Computed values

Si19C4 [I-43m] was studied in r2SCAN, where its total magnetic moment per atom equals 0.00 μ_B/atom.

Within r2SCAN+rVV10, Pb4MgSe5 [C2/m] is found to have a total magnetic moment per atom of 0.00 μ_B/atom.